{"compound": "PaCAs", "space_group": "P4/nmm", "method": "r²SCAN", "volume [Å³ per atom]": 17.0}
{"compound": "Mn2SrSb2", "space_group": "P-3m1", "method": "GGA-PBE", "density [g/cm³]": 5.32, "energy above competing phases [meV/atom]": 105, "cohesive energy [eV/atom]": 3.27, "states at Fermi level [per eV per atom]": 0.10}
{"compound": "WMnO3F3", "space_group": "P1", "method": "r²SCAN+U", "shear modulus [GPa]": 42, "Young's modulus [GPa]": 88}
{"compound": "AgRbTe", "space_group": "P6_3/mmc", "method": "r²SCAN", "energy of formation [eV per atom]": -0.77}